{"formula": "NaSc₂₇Sb₆N₂₄", "sg": "P31m", "case": "face: (2 -1 8)", "xc": "DFT (PBEsol)", "share of the equilibrium shape on {2−18} [%]": 35}